Compound, Symmetry, Theory, Largest Pockels coefficient [pm/V], Largest n3r [pm/V], Largest n3r over the permittivity along the field [pm/V]
SrGeSe2, Pmc21, r2SCAN and r2SCAN+rVV10, 5.78, 177, 7.62
Te2SO7, Pmn21, r2SCAN and r2SCAN+rVV10, 9.31, 70.9, 4.54